Calculated properties

| compound | symmetry | case | functional | calculated bandgap [eV] | expt. |
|---|---|---|---|---|---|
| monoclinic Bi1 Sb1 Se1 Te2 | No. 12 | 2D sheet, 1L nanosheet | HSE06@PBE | 1.16 | - |
| monoclinic Hf2 O8 Ti1 Zr1 | No. 6 | - | PW91 | 3.55 | - |
| trigonal Al3 Ga1 In2 N6 (10-10) | No. 157 | film thickness 9.9 Å | PBE | 1.28 | - |
| monoclinic Al1 Se4 V1 | No. 10 | 2D sheet, 2-layer-thick film | optB86b-vdW | 0.00 | - |
| monoclinic Pb6 S5 Se1 (100) | No. 12 | film thickness 6.4 Å | LAK | 0.33 | - |
| SnGe2N4 | P21/m | (010) surface, 6.4 Å film | LDA | 0.68 | - |
| alpha-cristobalite SiO2 | P41212 | (001) surface, 10.6 Å film | HSE06@PBE | 5.48 | bulk SiO2 (phase not stated): band gap = 9.0 eV (indirect) |
| orthorhombic Ge4 Si1 Sn3 | No. 38 | - | PBE | 0.00 | - |